DFT results

DFT-HSE06 predicts that a (100) slab of NbMo [No. 129] (6.8-Å-thick slab) (remark: doubtful: it includes the strain energy of another functional's geometry) has a surface energy σ of 2.9 J/m2.
MACE-MPA-0 (machine-learned potential) gives a (112̄0) slab of V₂GaC [No. 160] (7.2-Å-thick slab) a surface energy σ of 2.6 J/m2.
DFT-PBEsol predicts that a (010) slab of Mg₅VO₆ [No. 12] (4.5-Å-thick slab) has a surface energy σ of 2.0 J/m2.
DFT-PBEsol predicts that a (100) slab of Nb₃WMo₆ [No. 11] (15.0-Å-thick slab) has a surface energy σ of 3.3 J/m2.